Relaxed structures from a DFT study of a free-standing 0.4 nm thick (001) film of Pt2Si (I4/mmm); 3 atomic layers, both faces Si-terminated

They can include metastable forms, forms that only their symmetry keeps from distorting, and reference structures, such as a clean host or a free molecule. Many lattices were held, and may come from another functional.

A film (2 Pt and 2 Si atoms), relaxed in PBEsol:
4
Lattice="3.9467 0 0 0 3.9467 0 0 0 18" pbc="T T F"
Si 1.973 1.973 7.563
Pt 1.973 0 9
Pt 0 1.973 9
Si 0 0 10.437

A film (2 Pt and 2 Si atoms), relaxed in r2SCAN:
4
Lattice="3.9467 0 0 0 3.9467 0 0 0 18" pbc="T T F"
Si 1.973 1.973 7.57
Pt 1.973 0 9
Pt 0 1.973 9
Si 0 0 10.43
